{"compound": "Sb2O3", "space_group": "Fd-3m, no. 227", "observed": "formation enthalpy -336.8 kcal/mol for Sb4O6 (senarmontite, cubic, 298 K)", "method": "MS2", "formation energy from the elements [eV/atom]": -1.30}
{"compound": "Bi2I4O13", "space_group": "P2_12_12_1, no. 19", "method": "RPBE", "remark": "it relaxed far from the starting structure", "formation energy from the elements [eV/atom]": -0.42}